Computed values

Formula; Symmetry; Case; Method; Remark; net spin moment [μB per atom]
vanadium chromium boride (VCrB4); Pmma; -; DFT (PBEsol); -; 0.16
strontium magnesium iron oxide (Sr3MgFe2O9); P-3m1; -1.5% isotropic strain within the (0001) plane; LAK; -; 0.00
ZnNi5 intermetallic; Cmmm; +3% strain applied along the [100] axis; DFT (PBEsol); -; 0.33
BiCeOS2; P4/nmm; -; MVS; -; 0.15
Co7AgCuSn3; Imm2; -; BLYP; -; 0.70
lead cobalt vanadium oxide (Pb2CoVO6); Fm-3m; lattice fixed to that of Pb2CoNbO6; mBEEF; doubtful: the cells may be in different spin or electronic states, so their differences needn't come from the stated change; 0.40
RuCo4Ni5 intermetallic; P3m1; -; r2SCAN meta-GGA; -; 1.07
AlCr2O6Sb; R3; -; WC; -; 0.60